Q: What does scalar-relativistic r2SCAN give for an isolated pair of neutral Y and Nb atoms (lowest electronic state found) (remark: the basis may hold a barely bound electron too tightly)?
A: The ε_HOMO(R = 0.35 Å) is -0.53 eV.